First-principles data

With r2SCAN meta-GGA, we obtain for Cl_O in the TiN(001)/a-HfO2/TiN(001) stack (in the a-HfO2 dielectric, 8.5 Å from the terminating plane of the electrode at interface 1, first shell of 3 Hf, density per area 8.6×10¹³ cm⁻²) (remark: one site in one model) a charge state q(EF = EF,electrode) of 1 e, an electron transfer to the electrode from the defect (QTAIM/Bader), number of electrons of 0.46, a Bader charge on Cl of -0.72 e and a shortest bond length of the Cl atom, to Hf of 2.540 angstrom.
Calculations on Cl replacing O in the Mo(110)/m-HfO2(010)/Mo(110) MIM stack (interface 1, m-HfO2 side, 9.9 Å from the electrode's surface plane, site bonded to 3 Hf, 9.4×10¹³ /cm²) with r2SCAN meta-GGA (remark: one site in one model) yield a charge state q(EF = EF,electrode) of 1 e, an electron transfer to the electrode from the defect (QTAIM/Bader), number of electrons of 0.21, a Bader charge on Cl of -0.69 e and a shortest bond length of the Cl atom, to Hf of 2.400 angstrom.